First-principles data

aqueous hydrolysis of the silicon–nitrogen bond by H2O in silicon nitride modeled as the SiF3-NH2 cluster, neat H₂O, associative path, 3 added explicit H₂O; LC-ωPBE-D3(BJ)/SMD//B3LYP-D4 (remark: this method missed its lab check; the change with temperature is unreliable; ωB97M-V's Si-N barriers are far below those from measured etch rates); log10 of the Eyring rate per bond in s⁻¹ (80 °C, in pure water): 6.6; log10 of the Eyring rate per bond in s⁻¹ (160 °C, in pure water): 8.0
aqueous cleavage of the Ga-O bond of Ga(OH)2(H2O)-OIn(OH)2(H2O) (a cluster model of an oxide of In, Ga, Zn or Sn, such as IGZO or ITO) by HF with H3O⁺, explicit solvation by 3 extra waters, 1 molar etchant in preassociated form, bond from metal to entering group formed first; r2SCAN-D4/SMD//B3LYP-D4 (remark: this method missed its lab check; the change with temperature is unreliable; the metal has fewer neighbors than in many solids, so may react far more easily than its film; the metal may hold too few waters; ωB97M-V's barriers on metals are below measured ones; forms with a further bridge, which can be much lower, were left out); log10 of the Eyring rate per bond in s⁻¹ (80 °C, 1 mol/L of preassociated etchant): 5.1
the aqueous cleavage of the Si-O bond of SiF3-OSi(OH)3 (a cluster model of SiO2) by water, 3 further explicit waters, in pure water, associative path; r2SCAN-D4/SMD//B3LYP-D4 (remark: this method missed its lab check; the change with temperature is unreliable); log10 of the Eyring rate per bond in s⁻¹ (80 °C, in pure water): 8.3; log10 of the Eyring rate per bond in s⁻¹ (160 °C, in pure water): 7.4
the aqueous cleavage of the Si-N bond of Si(NH2)2F-NHSiH3 (a cluster model of silicon nitride) by HF, 3 further explicit waters, etchant at 1 mol/L, associative path; r2SCAN-D4/SMD//B3LYP-D4 (remark: this method missed its lab check; the change with temperature is unreliable; probably overstates the barrier, as another protonated group would leave first; another path, with a much lower barrier, may be taken instead; ωB97M-V's Si-N barriers are far below those from measured etch rates); log10 of the Eyring rate per bond in s⁻¹ (80 °C, 1 mol/L of etchant): 4.9
aqueous cleavage of the Ti-N bond of Ti(OH)3-NHTi(OH)3 (a cluster model of the oxidised surface of a nitride of Ti) by two HF, explicit solvation by 3 extra waters, 1 molar etchant in preassociated form, bond from metal to entering group formed first; ωB97M-V/C-PCM//B3LYP-D4 (remark: this method missed its lab check; the change with temperature is unreliable; rough, as its top isn't a saddle; the metal has fewer neighbors than in many solids, so may react far more easily than its film; the metal may hold too few waters; ωB97M-V's barriers on metals are below measured ones; forms with a further bridge, which can be much lower, were left out); log10 of the Eyring rate per bond in s⁻¹ (80 °C, 1 mol/L of preassociated etchant): 7.1
the aqueous cleavage of the Si-O bond of Si(OH)-O at a corner of the cage Si4O6, whose other corners bear H (a cluster model of SiO2) by HF2⁻, 3 further explicit waters, etchant at 1 mol/L, associative path; PBE0-D3(BJ)/SMD//B3LYP-D4 (remark: this method missed its lab check; the change with temperature is unreliable); log10 of the Eyring rate per bond in s⁻¹ (80 °C, 1 mol/L of etchant): 5.7
the aqueous cleavage of the Si-Br bond of SiH(SiH3)2-Br (a cluster model of silicon after a halogen's etch) by F⁻, 3 further explicit waters, etchant at 1 mol/L, associative path; r2SCAN-D4/SMD//B3LYP-D4 (remark: this method missed its lab check; the change with temperature is unreliable; rough, as its top isn't a saddle); log10 of the Eyring rate per bond in s⁻¹ (80 °C, 1 mol/L of etchant): 6.6
reaction Si(OH)3-SiH2OH + HF2⁻ (Si-Si cleavage, aqueous, Si cluster model), associative pathway, 3 additional explicit waters, etchant concentration 1 mol/L; r2SCAN-D4/SMD//B3LYP-D4 (remark: this method missed its lab check; the change with temperature is unreliable); log10 of the Eyring rate per bond in s⁻¹ (80 °C, 1 mol/L of etchant): 2.5
Si(OH)F2-OH(aq) hydrolysis via Si–O scission, neat H₂O, associative path, 3 added explicit H₂O; r2SCAN-D4/SMD//B3LYP-D4 (remark: this method missed its lab check; the change with temperature is unreliable; a lower path may exist); log10 of the Eyring rate per bond in s⁻¹ (80 °C, in pure water): 2.9; log10 of the Eyring rate per bond in s⁻¹ (160 °C, in pure water): 3.2
reaction SiH2(SiH3)-SiH3 + HF2⁻ (Si-Si cleavage, aqueous, Si cluster model), associative pathway, 3 additional explicit waters, etchant concentration 1 mol/L; PBE0-D3(BJ)/SMD//B3LYP-D4 (remark: this method missed its lab check; the change with temperature is unreliable; rough, as its top isn't a saddle); log10 of the Eyring rate per bond in s⁻¹ (80 °C, 1 mol/L of etchant): -5.7
the aqueous cleavage of the Nb-O bond of NbO(OH)2-ONbO(OH)2 (a cluster model of Nb2O5) by water, 3 further explicit waters, in pure water, hydrolysis; PBE0-D3(BJ)/SMD//B3LYP-D4 (remark: this method missed its lab check; the change with temperature is unreliable; the metal has fewer neighbors than in many solids, so may react far more easily than its film; the metal may hold too few waters; ωB97M-V's barriers on metals are below measured ones; forms with a further bridge, which can be much lower, were left out); log10 of the Eyring rate per bond in s⁻¹ (80 °C, in pure water): 6.5; log10 of the Eyring rate per bond in s⁻¹ (160 °C, in pure water): 6.0
the aqueous oxidation of the Si-H bond of Si(OSiH3)2(SiH3)-H (a cluster model of silicon's native oxide) by peracetic acid, 3 further explicit waters, etchant at 1 mol/L, multistep oxidation; r2SCAN-D4/SMD//B3LYP-D4 (remark: this method missed its lab check; the change with temperature is unreliable); log10 of the Eyring rate per bond in s⁻¹ (80 °C, 1 mol/L of etchant): 2.8
HF-induced Si–H bond rupture in Si(OH)3-H in aqueous media, associative pathway, 3 additional explicit waters, etchant concentration 1 mol/L; PBE0-D3(BJ)/SMD//B3LYP-D4 (remark: this method missed its lab check; the change with temperature is unreliable); log10 of the Eyring rate per bond in s⁻¹ (80 °C, 1 mol/L of etchant): 1.7
the aqueous cleavage of the Si-Ge bond of SiH(SiH3)2-GeH3 (a cluster model of SiGe) by HF2⁻, 3 further explicit waters, etchant at 1 mol/L, associative path; r2SCAN-D4/SMD//B3LYP-D4 (remark: this method missed its lab check; the change with temperature is unreliable; a lower path may exist; ωB97M-V's barriers for Ge and SiGe are far above those from measured etch rates); log10 of the Eyring rate per bond in s⁻¹ (80 °C, 1 mol/L of etchant): -4.0
the aqueous cleavage of the Si-O bond of Si(OSiH3)2(OH)-OH (a cluster model of SiO2) by HF2⁻, 3 further explicit waters, etchant at 1 mol/L, associative path; PBE0-D3(BJ)/SMD//B3LYP-D4 (remark: this method missed its lab check; the change with temperature is unreliable); log10 of the Eyring rate per bond in s⁻¹ (80 °C, 1 mol/L of etchant): 2.8
HBr-mediated In–P bond scission in the InP model cluster InCl2(H2O)-PH2 in water, explicit solvation by 3 extra waters, 1 molar etchant in preassociated form, bond from metal to entering group formed first; LC-ωPBE-D3(BJ)/SMD//B3LYP-D4 (remark: this method missed its lab check; the change with temperature is unreliable; the metal has fewer neighbors than in many solids, so may react far more easily than its film; the metal may hold too few waters; ωB97M-V's barriers on metals are below measured ones); log10 of the Eyring rate per bond in s⁻¹ (80 °C, 1 mol/L of preassociated etchant): 7.3
aqueous-phase scission of the boron–oxygen bond in B(OH)2-OB(OH)2 (a molecular model for B2O3) by the HF2⁻ ion, associative pathway, 3 additional explicit waters, etchant concentration 1 mol/L; ωB97M-V/C-PCM//B3LYP-D4 (remark: this method missed its lab check; the change with temperature is unreliable); log10 of the Eyring rate per bond in s⁻¹ (80 °C, 1 mol/L of etchant): 2.7
aqueous hydrolysis of the silicon–nitrogen bond by H2O in silicon nitride modeled as the Si(NHSiH3)(NH2)2-NH2 cluster, neat H₂O, associative path, 3 added explicit H₂O; LC-ωPBE-D3(BJ)/SMD//B3LYP-D4 (remark: this method missed its lab check; the change with temperature is unreliable; ωB97M-V's Si-N barriers are far below those from measured etch rates); log10 of the Eyring rate per bond in s⁻¹ (80 °C, in pure water): 0.4; log10 of the Eyring rate per bond in s⁻¹ (160 °C, in pure water): 1.2
the aqueous cleavage of the Y-O bond of Y(OH)2(H2O)-OY(OH)2(H2O) (a cluster model of Y2O3) by F⁻, 3 further explicit waters, etchant at 1 mol/L, a path on which the metal first binds the new group; PBE0-D3(BJ)/SMD//B3LYP-D4 (remark: this method missed its lab check; the change with temperature is unreliable; the metal has fewer neighbors than in many solids, so may react far more easily than its film; the metal may hold too few waters; ωB97M-V's barriers on metals are below measured ones; forms with a further bridge, which can be much lower, were left out); log10 of the Eyring rate per bond in s⁻¹ (80 °C, 1 mol/L of etchant): 4.4
reaction of OH⁻(aq) with the silicon nitride model cage Si4(NH)6 that breaks the Si–N bond of SiF-NH at one corner (remaining corners terminated with H), associative pathway, 3 additional explicit waters, etchant concentration 1 mol/L; PBE0-D3(BJ)/SMD//B3LYP-D4 (remark: this method missed its lab check; the change with temperature is unreliable; ωB97M-V's Si-N barriers are far below those from measured etch rates); log10 of the Eyring rate per bond in s⁻¹ (80 °C, 1 mol/L of etchant): 3.1
splitting of the silicon–nitrogen bond of Si(NH2)2-NH in the Si(NH2)2NH(SiH2NH)2 ring, a molecular model of silicon nitride, on reaction with OH⁻ in water, associative pathway, 3 additional explicit waters, etchant concentration 1 mol/L; PBE0-D3(BJ)/SMD//B3LYP-D4 (remark: this method missed its lab check; the change with temperature is unreliable; ωB97M-V's Si-N barriers are far below those from measured etch rates); log10 of the Eyring rate per bond in s⁻¹ (80 °C, 1 mol/L of etchant): 1.6
HF attack on Si(OH)3-CH2CH2SiH3 (a cluster representing SiC or SiCO) in water leading to Si–C cleavage, associative pathway, 3 additional explicit waters, etchant concentration 1 mol/L; r2SCAN-D4/SMD//B3LYP-D4 (remark: this method missed its lab check; the change with temperature is unreliable); log10 of the Eyring rate per bond in s⁻¹ (80 °C, 1 mol/L of etchant): -10.7
breaking of the Ga–O bond in the [Ga(OH)3-OSi(OH)3]⁻ cluster model of gallium silicate by aqueous OH⁻, microsolvated by 3 additional H2O, c(etchant) = 1 mol/L, bond hydrolysis; r2SCAN-D4/SMD//B3LYP-D4 (remark: this method missed its lab check; the change with temperature is unreliable; continuum solvation is poor at so high a charge; the metal has fewer neighbors than in many solids, so may react far more easily than its film; the metal may hold too few waters; ωB97M-V's barriers on metals are below measured ones; forms with a further bridge, which can be much lower, were left out); log10 of the Eyring rate per bond in s⁻¹ (80 °C, 1 mol/L of etchant): 7.3
aqueous cleavage of the In-O bond of In(OH)2(H2O)-OSn(OH)3 (a cluster model of an oxide of In, Ga, Zn or Sn, such as IGZO or ITO) by H3PO4, with 3 extra explicit water molecules and 1 M etchant, route where the new group first attaches to the metal; PBE0-D3(BJ)/SMD//B3LYP-D4 (remark: this method missed its lab check; the change with temperature is unreliable; the metal has fewer neighbors than in many solids, so may react far more easily than its film; the metal may hold too few waters; ωB97M-V's barriers on metals are below measured ones; forms with a further bridge, which can be much lower, were left out); log10 of the Eyring rate per bond in s⁻¹ (80 °C, 1 mol/L of etchant): 7.4; log10 of the Eyring rate per bond in s⁻¹ (160 °C, 1 mol/L of etchant): 8.3